Q: What does mBJ give for AgBO2 (silver metaborate) (Cc, #9) (remark: doubtful)?
A: The hole mass (harmonic mean over directions) is 1.394 m_e.